When Sc2Ni3Ru (P63/mmc) is calculated with r²SCAN, the spin polarisation of the current, negative for the minority spin is 19 %, the lowest plasma frequency of any direction is 2.83 eV, the highest plasma frequency of any direction is 3.35 eV, the resistivity times mean free path is 12.4 10⁻¹⁶ Ω m², the resistivity times mean free path, along the best axis is 11.2 10⁻¹⁶ Ω m² and the resistivity times mean free path, along the worst axis is 15.9 10⁻¹⁶ Ω m². We ran r²SCAN on Zn3In2F8 (C2/m, No. 12) and found that its net magnetic moment is 0.00 μB/atom. We ran G0W0 from r²SCAN on ZrSnO3 (R-3) (start: r²SCAN) and found that its least direct gap by G0W0 from r2SCAN is 4.50 eV and its excess of the least direct gap over the band gap by G0W0 from r2SCAN is 0.97 eV. We ran r²SCAN+D4 on the neutral Te vacancy in BiSb3Te3 (R-3m, No. 166) and found that its change of the net moment by a vacancy is 0.00 μB. We ran r²SCAN on rutile hafnium(IV) oxide (P42/mnm, No. 136) and found that its net magnetic moment is 0.00 μB/atom. When BaCdAsF (P4/nmm, No. 129) is calculated with r²SCAN, the net magnetic moment is 0.00 μB/atom. We ran r²SCAN+rVV10 on NbV5C3 (C2/m, No. 12) and found that its net magnetic moment is 0.00 μB/atom. We ran r²SCAN on rutile niobium(IV) oxide (100) and found that its adsorption energy of F by r2SCAN is -1.981 eV. We ran r²SCAN+D4 on beta-zirconium nitride bromide and found that its bulk modulus is 47 GPa. When Ca2Te3O8 (C2/c) is calculated with r²SCAN, the formation energy is -1.89 eV/atom. When HfTa2N4 (131) (Cmcm, No. 63) is calculated with r²SCAN, the surface energy is 1.82 J/m2. When Ag2MgGeTe4 (I-42m) is calculated with r²SCAN, the formation energy is -0.32 eV/atom.